crystal & theory & remark & hole Schottky barrier [eV] \\
\hline
Ca$_{3}$W/a-HfO$_{2}$ gate stack & r2SCAN with HSE06 band edges & a learned potential made the glass; doubtful & 4.654 \\